* cubic C3Lu2Y2 (100) in I213: HSE06, as a correction to r²SCAN+rVV10 HSE06 E_vac − E_VBM at the most stable surface 3.32 eV, EA (HSE06) 2.17 eV
* LuAlTeS2 in P-3m1, (0001) surface: HSE06, as a correction to r²SCAN+rVV10 (remark: about 2.3 eV more on a face of like energy) HSE06 E_vac − E_VBM at the most stable surface 5.48 eV, EA (HSE06) 2.91 eV
* cubic C3Sc4 (100) in I-43d: HSE06, as a correction to r²SCAN+rVV10 HSE06 E_vac − E_VBM at the most stable surface 3.19 eV, EA (HSE06) 2.22 eV
* Sr3Sc2O5Cl2 in I4/mmm, (001) surface: HSE06, with the vacuum from r²SCAN HSE06 E_vac − E_VBM at the most stable surface 6.71 eV, EA (HSE06) 0.93 eV
* NaLi10Ca4NbSi4S20 in I-42m, (001) surface: HSE06, as a correction to r²SCAN+rVV10 (remark: from the mean of two faces 1.1 eV apart) HSE06 E_vac − E_VBM at the most stable surface 6.59 eV, EA (HSE06) 3.95 eV
* Ba4HfTi3O12 in I4mm, (310) surface: HSE06, as a correction to r²SCAN+rVV10 (remark: from the mean of two faces 0.7 eV apart; a learned potential puts a cut that couldn't be used 0.15 J/m² lower; the crystal distorts in a learned potential) HSE06 E_vac − E_VBM at the most stable surface 6.25 eV, EA (HSE06) 2.64 eV
* tetragonal BaCu2O2 (100) in I41/amd: HSE06, as a correction to r²SCAN+rVV10 HSE06 E_vac − E_VBM at the most stable surface 4.09 eV, EA (HSE06) 1.49 eV
* hexagonal LaMoS14Ta3W3 (0001) in P63/m: HSE06, as a correction to r²SCAN+rVV10 HSE06 E_vac − E_VBM at the most stable surface 3.43 eV, EA (HSE06) 1.90 eV
* trigonal CsLaO6Th2 (0001) in P-3m1: HSE06, as a correction to r²SCAN HSE06 E_vac − E_VBM at the most stable surface 2.34 eV, EA (HSE06) -1.78 eV
* orthorhombic CsHS (001) in Pnna: HSE06, as a correction to r²SCAN (remark: about 0.3 eV more on a face of like energy) HSE06 E_vac − E_VBM at the most stable surface 4.95 eV, EA (HSE06) 0.37 eV
* LiMgCd2ZnInS6 in P2/m, (001) surface: HSE06, as a correction to r²SCAN+rVV10 HSE06 E_vac − E_VBM at the most stable surface 7.30 eV, EA (HSE06) 4.67 eV
* TlBO3 in R-3c, (10-14) surface: HSE06, as a correction to r²SCAN+rVV10 HSE06 E_vac − E_VBM at the most stable surface 7.92 eV, EA (HSE06) 5.60 eV
* monoclinic Ba3NO4P (100) in P21/c: HSE06, as a correction to r²SCAN HSE06 E_vac − E_VBM at the most stable surface 3.39 eV, EA (HSE06) -1.24 eV
* Rb2K4SeS2 in P-3m1, (0001) surface: HSE06, as a correction to r²SCAN (remark: about 0.4 eV more on a face of like energy) HSE06 E_vac − E_VBM at the most stable surface 3.36 eV, EA (HSE06) 0.36 eV
* triclinic H2S4Sr (001) in P-1: HSE06, as a correction to r²SCAN+rVV10 HSE06 E_vac − E_VBM at the most stable surface 5.98 eV, EA (HSE06) 3.43 eV
* trigonal SSeW (0001) in P-3m1: HSE06, as a correction to r²SCAN+rVV10 (remark: about 0.7 eV less on a face of like energy) HSE06 E_vac − E_VBM at the most stable surface 5.59 eV, EA (HSE06) 4.20 eV